{"compound": "NaGeBiTe3", "space_group": "P3m1", "system": "under uniaxial strain of -1% in the [0001] direction", "method": "DFT-PBEsol", "hole conductivity effective mass (directional harmonic mean) [m_0]": 0.416, "E(ε) − E(0) [meV atom⁻¹]": 0.400, "axial stress under uniaxial loading (tensile positive) [GPa]": -0.378}